CaRu2GeAs (space group I4mm), on the lattice of SrRu2GeAs by r2SCAN meta-GGA → electrical resistivity at 300 K 32 uOhm cm
Ir₇Sn (space group Fm3̄m, no. 225) by DFT (PBEsol) → electrical resistivity at 300 K 9 uOhm cm
Y3ZnAl3Si2 (space group P-62m) by r2SCAN meta-GGA → electrical resistivity at 300 K 46 uOhm cm
HfNbV₂C₄ (space group P2/m, no. 10) by DFT (PBEsol) → electrical resistivity at 300 K 39 uOhm cm